Calculated properties

## Cu(In) Σ11 (113)/[1-10] symmetric tilt grain boundary, fcc Cu host with In at the boundary, one solute atom per 0.85 nm²
r²SCAN results
remark: this method missed its lab check
segregation energy at the preferred site with respect to the substitutional position in bulk Cu (negative = exothermic): -0.38 eV